Simulation summary

Formula	Symmetry	Case	Method	Result
monoclinic PtVSe4	P2/m	-	DFT-LDA	average DOS within approximately ±0.2 eV of the Fermi level 0.519 states/eV per atom; spin polarization around the Fermi energy 62.05 %; highest spin moment of any atom 1.175 μB
orthorhombic Ga3Au	Amm2	-	r²SCAN+SOC	average DOS within approximately ±0.2 eV of the Fermi level 0.322 states/eV per atom; avg. Fermi velocity v_F 11.06 10⁵ m/s
rhombohedral Ti3C2	R3m	-	WC	average DOS within approximately ±0.2 eV of the Fermi level 0.457 states/eV per atom
orthorhombic InCd	Pmmn	-4.5% equibiaxial strain in (001), other strain components zero	GGA-PBE	average DOS within approximately ±0.2 eV of the Fermi level 0.373 states/eV per atom
rhombohedral Cu4Ni	R-3m	+1.2% [0001] uniaxial strain	AM05	average DOS within approximately ±0.2 eV of the Fermi level 0.470 states/eV per atom
tetragonal Al6AgAuLa2	P4mm	+1% [010] uniaxial strain	GGA-PBEsol	average DOS within approximately ±0.2 eV of the Fermi level 0.259 states/eV per atom; strain energy 0.704 meV/atom; uniaxial stress (tension positive) 1.143 GPa
hexagonal ZrN	P63/mmc	(0001) plane strained biaxially by -1%	WC	average DOS within approximately ±0.2 eV of the Fermi level 0.283 states/eV per atom
orthorhombic ordered Sr0.5Ca0.5RuO3	Imm2	-	AM05	average DOS within approximately ±0.2 eV of the Fermi level 0.742 states/eV per atom; spin polarization around the Fermi energy -5.28 %; highest spin moment of any atom 0.652 μB